rev-vdW-DF2 predicts that a 5-layer stack of WS2 in AbA BcB AbA BcB AbA stacking (sites lettered from the bottom, anions in capitals) (remark: not checked against measurements; this method probably binds layers somewhat too strongly) has an interlayer binding energy per interface of 22.55 meV/Å².
r²SCAN+rVV10 with HSE06 band edges gives As on S's site in stibnite Sb2S3 (space group Pnma) (on the 4c site with 3 Sb neighbours at a mean 2.72 Å) (remark: such peaks were too low in GaN; this method missed its lab check on levels) a PL peak position for radiative electron capture by the 0 charge state of 1.31 eV.
rev-vdW-DF2 gives CH₃CHC* → CH₂CHC* + H* on Si/Ti-terminated Ti₅Si₃(0001) (remark: this method missed its lab check; the program warned about an electronic state; the barrier may be too low, as DFT didn't follow the whole path) an E_TS − E_IS, with the adsorbed reactant as initial state of 0.66 eV.
HSE06 gives H_i in a-In-Sn-O (In:Sn = 9:1) (mean for 4 sites with 2 indium and 1 tin next to the hydroxyl oxygen) (remark: a learned potential made the glass; not checked against measurements) a lowest single-hop oxygen-to-oxygen proton migration barrier, charge +1 of 0.61 eV.
r2SCAN gives a defect pair of an O vacancy defect and a Ti atom occupying a Hf lattice site (VO–TiHf) in hafnon (HfSiO₄) (charge +2, atom: O with 2 Si at 1.65 to 1.76 Å and 1 Hf at 2.29 Å, 4.2 Å from the defect) a ground-state partial charge on oxygen from Bader analysis of -1.61 e and a shift in the QTAIM atomic charge of O from its value in the defect-free crystal of -0.13 e.
LDA predicts that an eclipsed parallel GaSe bilayer (AbbA AbbA stacking) (biaxial strain ε = -4%, site order: bottom to top, uppercase = anion) (remark: not checked against measurements) has a ΔE_stack w.r.t. AbbA BccB of 45.81 meV per unit cell and an interlayer spacing d (between the facing atomic planes) of 3.811 angstrom.
r2SCAN gives a defect pair of an O vacancy defect and a Zr atom occupying a La lattice site (VO–ZrLa) in A-type La₂O₃ (global-minimum configuration found for each charge state) (remark: not checked against measurements) a relaxation volume of the defect with charge +1, electron chemical potential at the VBM of -3.4 Å³, a defect relaxation volume in charge state +1 at E_F = E_CBM of -3.1 Å³, a slope of defect formation energy vs. (001) biaxial tensile strain, charge state +1, Fermi level at VBM of 99 meV/%, a dE_f/dε for uniaxial stress ∥ [100] (ε > 0 in tension, q = +1, E_F = E_VBM, min. over orientations) of -3 meV/% and a max ∂E_form/∂ε for [100] uniaxial stress, tension positive, maximum taken over orientations, charge state q = +1, ε_F = VBM of 51 meV/%.
r²SCAN+rVV10 on rev-vdW-DF2 geometries gives an ordered monolayer of the thiol C12H23F3S (R-SH → RS* + H*, R = 12,12,12-trifluorododecyl, H* on a surface anion) on clean rutile SnO₂(110) slab (coverage 3.11 molecules nm⁻², 2 per surface cell) (remark: this kind of calculation missed its lab check; sensitive to the slab's thickness; such changes were mostly too negative) a ΔΦ (vacuum level shift, no band bending) of -0.31 eV.
RPBE//rev-vdW-DF2 gives H atom transfer from adsorbed CNH₂ to the Al-terminated NiAl(100) surface, leaving CNH* (remark: not checked against measurements) a reaction energy with each species adsorbed separately of -0.88 eV.
r²SCAN + a Boltzmann size-effect model predicts that MoCo2B4 (space group Immm) ((001) top surface, current in that plane and perpendicular to [100], single crystal with fully diffuse surfaces) (remark: not checked against measurements; its bulk resistivity comes from a calculation that missed its lab check) has a resistivity at 295 K for a film thickness of 5 nm of 16.6 μΩ cm, a resistivity at 295 K for a film thickness of 10 nm of 12.9 μΩ cm and a resistivity at 295 K for a film thickness of 20 nm of 10.9 μΩ cm.
LAK on r²SCAN geometries predicts that an O atom (bonded to 3 Ga; 3.50 Å from the defect) at an O vacancy holding one H (charge -1; as H on metal; the missing O was bonded to 1 In and 2 Ga; nearest metals In at 1.8 Å, Ga at 2.0 Å, Ga at 2.2 Å, Ga at 3.3 Å and Ga at 3.5 Å) in amorphous In-Ga-O with In:Ga = 1:5 (remark: such values missed their lab check; a learned potential made the glass; metals trap two of the electrons, and in HSE06 such forms are almost never as stable as charge +1) has a ¹⁷O quadrupole coupling constant (C_Q) of 5.30 MHz.
r²SCAN on HSE06 geometries predicts that a defect pair of Si on the N site and a Ge atom occupying a Si lattice site (SiN–GeSi) in β-Si₃N₄ (space group P6₃/m) (charge +2, spin 1/2, on the N site with 3 Si at a mean 1.74 Å, about Cs symmetry, nucleus: N with 3 Si at 1.73 Å, 5.39 Å from the atom with the most spin, mean of 2 alike) (remark: in a test radical the isotropic part was over 25% off the all-electron value) has an a_iso(¹⁴N) of 1.36 MHz and a ¹⁴N anisotropic hyperfine constant b (A∥ = a + 2b) of 0.31 MHz.